According to r2SCAN, the (001) surface of orthorhombic K$_{2}$Ag$_{2}$GeS$_{4}$ [Fddd, orthorhombic] (d$_{slab}$ = 20.7 Å) has an ionization potential of 5.04 eV. According to r2SCAN+SOC, the (10$\bar{1}$0) surface of hexagonal Hf$_{2}$AlB$_{6}$ [P6/mmm, hexagonal] (d$_{slab}$ = 18.5 Å) has a density of states within about 0.2 eV of the Fermi level of 0.234 states/eV per atom. At the r2SCAN level, a neutral Pt monovacancy (next to 4 Ag and 8 Pt) in tetragonal Pt$_{3}$Ag$_{5}$ [P4/mmm, tetragonal] (32-atom supercell) shows a mean outward shift of the defect site's first shell of neighbours of -0.050 Å and a largest shift of a host atom of 0.086 Å. At the PET-OMAD-S (machine-learned potential) level, Ba replacing Rb in monoclinic RbKCuAs [P2$_{1}$/m, monoclinic] (substitution level 1/8) shows a substitution energy of -0.42 eV. According to rMS-RPBEl, Ni replacing Sn in chalcopyrite ZnSnAs$_{2}$ (substitution level 1/8) has a theoretical gap between filled and empty levels of 0.000 eV. At the HSE06 level, orthorhombic Mg$_{3}$Gd$_{2}$Ni$_{2}$ [Cmmm, orthorhombic] shows a theoretical band gap of 0.00 eV. At the r2SCAN level, a neutral Hf monovacancy in tetragonal Hf$_{2}$Pt$_{9}$Ga [P4/mmm, tetragonal] (24-atom supercell) shows a mean outward shift of the defect site's first shell of neighbours of -0.032 Å and a largest shift of a host atom of 0.218 Å. According to r2SCAN, the (110) surface of monoclinic Ba$_{2}$Zr$_{3}$O$_{8}$ [C2/m, monoclinic] (d$_{slab}$ = 11.5 Å) has a surface energy of 0.89 J/m2. According to SOGGA, the (010) surface of monoclinic InGaSe$_{3}$ [Cc, monoclinic] (d$_{slab}$ = 6.0 Å) (remark: doubtful: it includes the strain energy of another functional's geometry) has a surface energy of 0.27 J/m2. According to HSE06, Co2ZnAl3 [P4/mmm] (remark: doubtful: it includes the strain energy of another functional's geometry) has a formation energy of -0.33 eV/atom. At the r2SCAN level, CaRu2GeAs [I4mm] shows a volume of 18.0 Å³/atom. At the r2SCAN level, the (10$\bar{1}$0) surface of trigonal PtB [P$\bar{3}$m1, trigonal] (d$_{slab}$ = 8.0 Å) shows a mean distance to the nearest neighbour of 2.019 Å, a distance between the film's outermost nuclei of 5.978 Å and a shortest distance between two atoms of 1.912 Å.